Q: What does DD-r²SCANH give for ordered BaHf0.5Zr0.5O3 (Fm-3m)?
A: The theoretical band gap is 5.67 eV.